[rev-vdW-DF2] TbTeBr (space group Pmmn, #59): crystal density = 5.84 g/cm³, energy relative to competing phases = 31 meV atom⁻¹